Computed values

[PBEsol ΔSCF on r2SCAN+rVV10 geometries] hydroxylated α-Al2O3(0001) (5.1 terminal OH/nm², 5.1 bridging OH/nm²), C atom (bonded to H and 2 C) of intact adsorbed acetylacetone (enol), at a coverage of 0.73/nm² (remark: not checked against measurements; a bond of the surface opens): ΔE_B(C 1s) relative to gas-phase acacH (C bonded to H and 2 C) = 0.63 eV
[HSE06 ΔSCF on r2SCAN+rVV10 geometries] α-cristobalite SiO2(101) surface with 4.9 single silanol groups per nm², C atom (in C4H11N2Sb; bonded to 2 H and N) of the adsorbed product of the step O-Sb(NMe2)2* + H → O-Sb(NMe2)(NMeCH2)* + H2 (earlier: Sb(NMe2)3 binds at O-H and loses NMe2 as HNMe2), at a coverage of 0.61/nm² (remark: not checked against measurements; the product may have lower forms; less sure, as electrons probably drifted into a level that the hole pulls down; about the mean of a spin-split line): core-level C 1s binding-energy shift (relative to C bonded to 3 H and N in gaseous Sb(NMe2)3) = -0.77 eV
[HSE06 ΔSCF] SiO2 on the {0001} faces of 4H-SiC, C atom (bonded to 3 Si at 1.79 to 1.80 Å; 2.4 Å from the defect's centre; 1.0 Å into the 4H-SiC from the interface at the Si face (0001) of 4H-SiC) at a Si vacancy with added 2 H (charge -1; spin moment 1 μB; 3.4 Å into the 4H-SiC from the interface at the Si face (0001) of 4H-SiC) in a stack (remark: atoms' shifts narrowly missed their lab check; one small model of the interface; the mean of any spin-split line): defect-induced shift in the C 1s binding energy of the same atom = -2.21 eV
[HSE06 ΔSCF on r2SCAN+rVV10 geometries] hydroxylated m-HfO2(-111) with terminal and bridging OH coverages of 2.3 and 2.3 nm⁻², C atom (in C16H41HfN4; bonded to 3 H and C; one of 8 alike) of reacted Hf(NEt2)4 (turned into C16H41HfN4 (with H from the slab, on O)), at a coverage of 0.57/nm² (remark: not checked against measurements; other products may be lower): core-level C 1s binding-energy shift (relative to C bonded to 3 H and C in gaseous Hf(NEt2)4) = -0.63 eV